the reaction HCHO* → CH2* + O* on Mo(110) precovered with 2.9 (CH3)3CN per nm² (1.75 nm² cell) was studied in rev-vdW-DF2 (remark: this method missed its lab check on clean surfaces' barriers; any barrier to entering the layer is left out), where its saddle-point energy with respect to the gaseous reactant equals -1.72 eV.
Within optB88-vdW//rev-vdW-DF2, the splitting of surface-bound N$_2$H$_4$ into 2 surface-bound NH$_2$ fragments on the (10$\bar{1}$5) face of ruthenium already carrying 5.9 C$_2$H$_5$ per square nanometer (1.35 nm² cell) (remark: the same calculation in rev-vdW-DF2 missed its lab check on clean surfaces' barriers; the layer has a lower arrangement that the search missed; the layer rearranges into a higher form than its reference, and a lower one may exist; the search may have missed a lower arrangement of the layer; any barrier to entering the layer is left out) is found to have a saddle-point energy with respect to the gaseous reactant of -0.49 eV.
Within optB88-vdW//rev-vdW-DF2, the dissociation of adsorbed HCHO into adsorbed HCO and H on the Rh(111) surface precovered with 1.9 MeCp ligands per nm² (1.57 nm² cell) (remark: the same calculation in rev-vdW-DF2 missed its lab check on clean surfaces' barriers; any barrier to entering the layer is left out) is found to have a saddle-point energy with respect to the gaseous reactant of -0.95 eV.
Within RPBE//rev-vdW-DF2, the reaction Ir(hfac)(CO)$_2$* → Ir(CF$_3$C(O)CC(CF$_3$)O)(CO)$_2$* + H* on Ir(111) precovered with 15.5 Zn per nm² (1.61 nm² cell, hfac: hexafluoroacetylacetonate) is found to have a saddle-point energy with respect to the gaseous reactant of 3.45 eV.
Within optB88-vdW//rev-vdW-DF2, the reaction SiH3Cl* → SiH3* + Cl* on Si-terminated NbSi2(10-12) precovered with 16.3 F per nm² (1.53 nm² cell) (remark: the same calculation in rev-vdW-DF2 missed its lab check on clean surfaces' barriers; the layer has a lower arrangement that the search missed; the barrier may be too high, as the path starts above the reactants' lowest state; the saddle has no imaginary mode on a rigid slab; the surface itself rearranges; the layer rearranges into a higher form than its reference, and a lower one may exist; may include a further rebuilding of the surface) is found to have a saddle-point energy with respect to the gaseous reactant of 3.18 eV.